1. amorphous SiO2 slab bearing 4.1 OH per square nanometer of surface, band of the symmetric C-H stretch of CH3 bonded to N (2 modes per cell) at the reacting site after the step O-H* + O-Hf(NEtMe)3* → (O)2Hf(NEtMe)2* + HNEtMe (earlier: Hf(NEtMe)4 binds at O-H and loses NEtMe as HNEtMe), simulation cell of 1.5 nm²: r²SCAN+rVV10 (remark: such values missed their lab check in r2SCAN+rVV10; one small patch, and a learned potential made the glass; the product may have lower forms) harmonic frequency ω of the band's lowest-frequency mode 2934 1/cm, highest harmonic frequency in the band 2968 1/cm
2. Si(100)-p(2×2) (clean, buckled dimers), band of the antisymmetric C-H stretch of CH3 bonded to N (the higher in wavenumber of 2 such; 2 modes per cell) at the reacting site after the step SiMe3(NMe2) → SiMe3* + NMe2*, simulation cell of 1.2 nm²: r²SCAN+rVV10 (remark: the product may have lower forms) harmonic frequency ω of the band's lowest-frequency mode 3078 1/cm, highest harmonic frequency in the band 3087 1/cm